Computed values

DFT-r2SCAN gives CaNd₄Sb₄Te (I4/mmm) a ΔEf of -1.52 eV atom⁻¹. DFT-r2SCAN gives Na₆O₈W (P2₁/m) a theoretical minimum direct band gap of 2.23 eV. DFT-r2SCAN gives Ba₅H₃₀K₆Li₄Mg₅ (P1) a theoretical band-gap energy of 3.18 eV. DFT-r2SCAN predicts that WMnIr6 (P-6m2) has an rms Fermi velocity of 3.80 10⁵ m/s, a plasma frequency along the a axis of 3.29 eV, a b-axis plasma frequency of 3.29 eV and an unscreened plasma frequency along c of 4.46 eV. PBEsol, at the ground state's structure gives AlBaGeLiMgN₄ (I-4) a Ce(III) 5d level depth below EC (est.) of 0.79 eV. r2SCAN+rVV10 predicts that the (110) surface of Te2SO7 (Pmn21) has a surface energy per unit area of 0.49 J/m^2. r2SCAN+rVV10 gives a (0001)-oriented surface of CF₂N₂Sr₂ (P6₃/mmc) a semi-local DFT electron affinity (EA) of 1.28 eV and an ionization potential (semilocal DFT) of 5.30 eV. r2SCAN+rVV10 gives Tl₂S (thallous sulfide) (P-3m1) a crystallographic density Dx of 8.13 g/cm^3, a cohesive energy (E_coh) of 3.00 eV atom⁻¹ and a D(EF) of 0.064 per eV per atom. When Tl2S (R-3) is measured, the density is 8460 kg/m³ (298 K) and the cohesive energy is 2.52 eV per atom (heats of formation). derived from HSE06, and from the study of doping limits (r2SCAN+rVV10, against HSE06's band edges) gives BeGeSb₂ (I-42d) a doping-limit window width of 0.91 eV. DFT-r2SCAN predicts that a (30-1)-oriented surface of Ir₂PRu₂Si₃ (P2₁/c) has a surface energy per unit area of 2.00 J/m^2. r2SCAN+rVV10 gives ISb₅Zn₄ (I-4) a theoretical band-gap energy of 0.81 eV. DFT-r2SCAN gives AgBa₃CdF₃S₃ (Pmm2) a theoretical band-gap energy of 1.84 eV. DFT-r2SCAN gives a (100)-oriented surface of double perovskite AlO₆SbSr₂ a surface energy per unit area of 1.41 J/m^2. DFT-r2SCAN predicts that the (111) surface of PdSn2 (Fm-3m) has a work function φ of 4.25 eV. r2SCAN+rVV10 predicts that GdZn8In14AlSn8Sb32 (P-4) has a ΔEf of -0.14 eV atom⁻¹. DFT-r2SCAN gives O₁₃Ru₃Sr₃ (P-1) a crystallographic density Dx of 4.73 g/cm^3, a ΔE vs. competing phases of 28 meV per atom, a cohesive energy (E_coh) of 4.91 eV atom⁻¹ and a D(EF) of 0.28 per eV per atom.